Computed values

hybrid DFT (HSE06) predicts that WNbSr2N5 (Cmc21, No. 36) has an electronic permittivity of 5.88, a refractive index of 2.42, a birefringence of 0.509, a reflectance below the gap of 0.173 and an electronic polarisability of 20.1 Å³ per formula unit.

hybrid DFT (HSE06) predicts that silver thioaluminate (AgAlS2) (P3m1, No. 156) has an electronic permittivity of 6.45, a refractive index of 2.54, a birefringence of 0.151, a reflectance below the gap of 0.189 and an electronic polarisability of 11.3 Å³ per formula unit. As measured, AgAlS2 (chalcopyrite, I-42d) has a refractive index of 2.3.

hybrid DFT (HSE06) gives MgIn2N2 (R-3m) an electronic permittivity of 8.29, a refractive index of 2.88, a birefringence of 0.215, a reflectance below the gap of 0.235 and an electronic polarisability of 12.3 Å³ per formula unit.

DFT (r2SCAN) gives bismuth tungsten oxide (Bi2WO6) (C2/m, No. 12) (remark: has imaginary modes) an electronic permittivity of 6.13, a refractive index of 2.48, a birefringence of 0.181, a reflectance below the gap of 0.180, an electronic polarisability of 18.7 Å³ per formula unit and a highest polar longitudinal frequency of 918 cm-1.

hybrid DFT (HSE06) gives MoTe2O7 (P21/c) an electronic permittivity of 4.16, a refractive index of 2.04, a birefringence of 0.120, a reflectance below the gap of 0.117 and an electronic polarisability of 18.4 Å³ per formula unit.

DFT (r2SCAN) gives KH3F4 (R-3c, No. 167) an electronic permittivity of 1.78, an ionic permittivity of 3.53, a refractive index of 1.33, a birefringence of 0.047, a reflectance below the gap of 0.020 and an electronic polarisability of 4.52 Å³ per formula unit.

hybrid DFT (HSE06) gives discandium trisulfide (Sc2S3) (R-3, No. 148) an electronic permittivity of 6.28, a refractive index of 2.51, a birefringence of 0.111, a reflectance below the gap of 0.184 and an electronic polarisability of 16.6 Å³ per formula unit.

r2SCAN and r2SCAN+rVV10 predicts that Sr5Bi2O2 (P4/mmm) has an electronic permittivity of 7.44, an ionic permittivity of 10.8, a refractive index of 2.73, a birefringence of 0.222, a reflectance below the gap of 0.215 and an electronic polarisability of 41.8 Å³ per formula unit.

hybrid DFT (HSE06) gives CdK4Br6 (R-3c, No. 167) an electronic permittivity of 2.84, a refractive index of 1.68, a birefringence of 0.005, a reflectance below the gap of 0.065 and an electronic polarisability of 32.2 Å³ per formula unit.

hybrid DFT (HSE06) predicts that P2S7 (P21/c, No. 14) has an electronic permittivity of 4.64, a refractive index of 2.15, a birefringence of 0.326, a reflectance below the gap of 0.134 and an electronic polarisability of 28.9 Å³ per formula unit.

hybrid DFT (HSE06) gives holmium oxide chloride (HoOCl) (P4/nmm, No. 129) an electronic permittivity of 3.89, a refractive index of 1.97, a birefringence of 0.060, a reflectance below the gap of 0.107 and an electronic polarisability of 5.81 Å³ per formula unit.

hybrid DFT (HSE06) gives potassium lead hexanitronickelate(II) (K2PbNi(NO2)6) (Fm-3, No. 202) an electronic permittivity of 2.83, a refractive index of 1.68, a birefringence of 0.000, a reflectance below the gap of 0.065 and an electronic polarisability of 26.6 Å³ per formula unit.

DFT (r2SCAN) gives K3Ho(PO4)2 (P21/m) an electronic permittivity of 2.70, an ionic permittivity of 6.25, a refractive index of 1.64, a birefringence of 0.042, a reflectance below the gap of 0.059 and an electronic polarisability of 16.6 Å³ per formula unit.

hybrid DFT (HSE06) predicts that AgSbSO2F6 (P21/c) has an electronic permittivity of 2.26, a refractive index of 1.50, a birefringence of 0.074, a reflectance below the gap of 0.040 and an electronic polarisability of 11.8 Å³ per formula unit.

DFT (r2SCAN) gives PdCaBaO3 (C2/m, No. 12) an electronic permittivity of 5.57, an ionic permittivity of 10.8, a refractive index of 2.36, a birefringence of 0.380, a reflectance below the gap of 0.164 and an electronic polarisability of 13.2 Å³ per formula unit.

r2SCAN+U and HSE06 gives NiScAlO4 (Imma) an electronic permittivity of 3.73, an ionic permittivity of 6.96, a refractive index of 1.93, a birefringence of 0.032, a reflectance below the gap of 0.101 and an electronic polarisability of 8.30 Å³ per formula unit.

r2SCAN and r2SCAN+rVV10 predicts that Ba3S4I2 (C2/c, No. 15) has an electronic permittivity of 4.45, an ionic permittivity of 4.36, a refractive index of 2.11, a birefringence of 0.103, a reflectance below the gap of 0.127 and an electronic polarisability of 37.9 Å³ per formula unit.

r2SCAN and r2SCAN+rVV10 gives PtGeF6 (C2/m, No. 12) an electronic permittivity of 2.66, an ionic permittivity of 2.31, a refractive index of 1.63, a birefringence of 0.144, a reflectance below the gap of 0.057 and an electronic polarisability of 8.65 Å³ per formula unit.

r2SCAN and r2SCAN+rVV10 predicts that cuprous aluminum tetrabromide (CuAlBr4) (P-42c, No. 112) has an electronic permittivity of 3.51, an ionic permittivity of 1.42, a refractive index of 1.87, a birefringence of 0.045, a reflectance below the gap of 0.092 and an electronic polarisability of 18.1 Å³ per formula unit.

hybrid DFT (HSE06) gives Bi6O8S (R-3, No. 148) an electronic permittivity of 5.86, a refractive index of 2.42, a birefringence of 0.022, a reflectance below the gap of 0.173 and an electronic polarisability of 41.4 Å³ per formula unit.

hybrid DFT (HSE06) predicts that Ag2Ba2SeS2 (C2/m, No. 12) has an electronic permittivity of 5.69, a refractive index of 2.38, a birefringence of 0.134, a reflectance below the gap of 0.167 and an electronic polarisability of 28.5 Å³ per formula unit.

r2SCAN+U and HSE06 gives pyrochlore V2Er2O7 an electronic permittivity of 5.50, an ionic permittivity of 123, a refractive index of 2.35, a birefringence of 0.000, a reflectance below the gap of 0.162 and an electronic polarisability of 17.6 Å³ per formula unit.

hybrid DFT (HSE06) gives RuSrO4 (I41/amd, No. 141) an electronic permittivity of 3.27, a refractive index of 1.81, a birefringence of 0.128, a reflectance below the gap of 0.083 and an electronic polarisability of 10.2 Å³ per formula unit.

hybrid DFT (HSE06) gives CuDy3SiSe7 (P63, No. 173) an electronic permittivity of 7.64, a refractive index of 2.76, a birefringence of 0.048, a reflectance below the gap of 0.220 and an electronic polarisability of 45.3 Å³ per formula unit.